crystal; space group; functional; remark; energy of mixing from Ag2PbO2 and Ag2SrO2 in the C2/c structure [meV/atom]
Ag4SrPbO4; C2; DFT-r2SCAN; doubtful: the cell and its end members may not have kept one structure; 4.288